First-principles data

compound, space group, case, theory, remark, result
Y₆MnSn₂, -, "(101̄0) thin film, approximately 14 Å thick, indexed in the unit cell of the ordered structure", PBEsol+DMFT, -, largest paramagnetic-state d-shell local moment at long times 1.142 Bohr magnetons; largest instantaneous d-electron local moment 2.514 Bohr magnetons; quasiparticle mass renormalization 1.206
Rh₂CuAl₈, #12, "(010)-oriented surface, slab thickness = 13.6 Å", AM05, -, vacuum work function 4.2 eV
Ca₃Ni₃Ga₈, #2, "silicon substitutional on gallium (7-fold site), 1 out of 16", DFT-r2SCAN, -, substitution energy 0.2 eV
Ti₃Co₂, #123, "(110)-oriented surface, slab thickness = 4.2 Å", PBEsol+DMFT, -, largest paramagnetic-state d-shell local moment at long times 0.149 Bohr magnetons; largest instantaneous d-electron local moment 1.712 Bohr magnetons; quasiparticle mass renormalization 1.251
CdCl2, Fdd2, -, optPBE-vdW, -, reciprocal of the direction-averaged inverse hole effective mass 1.264 m0
MgZn₂SSe₂, #156, "(112̄0)-oriented surface, slab thickness = 4.0 Å", HSEsol, -, conduction band minimum below the vacuum level 3.1 eV
CsPdCl3, Ibam, "(110) surface, 8.3 Å film", DFT-PBEsol, -, ionization energy 5.6 eV
Ba₅Ga₂Bi₅, #12, "(110)-oriented surface, slab thickness = 13.4 Å", HISS, doubtful: it includes the strain energy of another functional's geometry, specific surface energy 0.5 J m⁻²
LaMnIn₅, #123, "cadmium substitutional on indium (12-fold site), 1 out of 20", PBEsol+DMFT, -, largest paramagnetic-state d-shell local moment at long times 3.002 Bohr magnetons; largest instantaneous d-electron local moment 3.257 Bohr magnetons
TaVCrCo, #139, -, DFT (LDA), -, DOS near EF (about ±0.4 eV) 1.122 states/eV per atom; largest atomic spin magnetic moment 0.000 Bohr magnetons
CaAg₃Ga₃, #11, "(010)-oriented surface, slab thickness = 8.7 Å", vdW-DF-C09, -, computed bandgap 0.0 eV
WPt5Cu4, P4/mmm, -, BEEF-vdW, -, computed bandgap 0.0 eV